Simulation summary

Task: estimate the r2SCAN+DMFT at 600 K, paramagnetic result for ZrV<sub>3</sub>O<sub>9</sub> in Cc, #9.
Answer: largest instantaneous local moment along one axis by DMFT 1.56 μB and paramagnet's largest lasting local moment along one axis by DMFT 0.85 μB

Q: What does r²SCAN give for AuRuO2 in C2/m?
A: The volume is 12.4 Å³/atom.

Task: estimate the r²SCAN result for Cr<sub>6</sub>B in Cmcm, #63.
Answer: largest atomic moment 2.42 μB, magnetisation 0.00 T, size of the spin polarisation at Fermi level 0.00 % and lead of parallel spins over the best other order -201 meV per magnetic atom

Q: What does r²SCAN give for NaTaWN<sub>4</sub> in P4/nmm, #129?
A: The energy of formation is -0.62 eV/atom.

Q: What does r²SCAN give for Lu<sub>2</sub>TiTa<sub>2</sub>Ru<sub>10</sub>Sn<sub>5</sub> in I4/mmm, #139?
A: The density is 12.08 g/cm³, the energy above competing phases is 17 meV/atom, the cohesive energy is 5.96 eV/atom and the states at Fermi level is 0.05 per eV per atom.

Q: What does r²SCAN give for Cu<sub>2</sub>Zn<sub>3</sub>O<sub>4</sub> in I-42m, #121?
A: The energy of formation is -1.11 eV/atom.

Q: What does r2SCAN+rVV10 give for V<sub>2</sub>Au<sub>3</sub>P<sub>3</sub> in Pmmn, #59?
A: The density is 10.75 g/cm³, the energy above competing phases is 72 meV/atom, the cohesive energy is 4.42 eV/atom and the states at Fermi level is 0.32 per eV per atom.

Task: estimate the r²SCAN result for TmFePd<sub>6</sub> in Fm-3m, #225 (remark: 4f moments left out).
Answer: net moment 0.53 μB/atom

Task: estimate the r²SCAN result for the WTeO<sub>6</sub> (011) surface in Imma, #74 (remark: may be polar).
Answer: surface energy 0.80 J/m2

Task: estimate the r²SCAN result for LaFeGe in P-6m2, #187.
Answer: volume 23.0 Å³/atom

Q: What does r2SCAN+rVV10 give for ordered Hg<sub>0.4</sub>Cd<sub>0.6</sub>Se in C2, #5?
A: The volume is 26.4 Å³/atom.

Q: What does r²SCAN give for the Sc<sub>3</sub>Co<sub>4</sub>Pd<sub>2</sub>In<sub>3</sub> (001) surface in I4/mmm, #139 (another cut)?
A: The surface energy is 1.56 J/m2.

Task: estimate the r²SCAN result for NdRu2O5 in Cmcm.
Answer: energy of formation -1.79 eV/atom

Q: What does r2SCAN+rVV10 give for CoAu2Te5 in P21/m?
A: The net moment is 0.00 μB/atom.

Task: estimate the r2SCAN+rVV10 result for InSnSiN3 in P63.
Answer: calculated least direct gap 2.52 eV

Q: What does r²SCAN give for SrNi<sub>4</sub>Si in P4/nmm, #129?
A: The energy of formation is -0.14 eV/atom.